compound & system & method & remark & result \\
\hline
dangling bond on a Ge atom bonded to three Ge, with added NH2, near the interface of GeO2 on Ge(001) & at a depth of 0.8 Å in the Ge from interface 1 & HISS & one site in one model; the site was built around H, so may be tight; a lower structure may be missing; not checked against measurements & passivation reaction energy (negative if exothermic) exchanging atoms with N2 molecules and H2 molecules (Fermi level at mid-gap of Ge) -1.27 eV; passivation reaction energy (negative if exothermic) from NH3, releasing 1/2 H2 (Fermi level at mid-gap of Ge) -0.04 eV \\
O vacancy with added NH near the a-SiO2/a-InGaZnO4 interface & 1.6 Å from interface 1 on the amorphous SiO2 side & HISS & one site in one model; not checked against measurements & passivation reaction energy (negative if exothermic) exchanging atoms with N2 molecules and H2 molecules (Fermi level at mid-gap of amorphous InGaZnO4) 0.27 eV; passivation reaction energy (negative if exothermic) from NH3, releasing H2 (Fermi level at mid-gap of amorphous InGaZnO4) 1.49 eV \\